Simulation summary

According to PET-OMat-S+D3(BJ) (machine-learned potential), InAl₃AsSb₃ (R3m) has a K0 of 52 GPa.
According to MACE-MPA-0 (machine-learned potential), Ga2ScAl3B2N8 (Cm) has a K0 of 194 GPa.
At the SevenNet-l3i5+D3(BJ) (machine-learned potential) level, Sc₂InGaO₆ (R3) shows a K0 of 179 GPa.
At the PBEsol level, SnGe4Si (Imm2) shows a K0 of 65 GPa.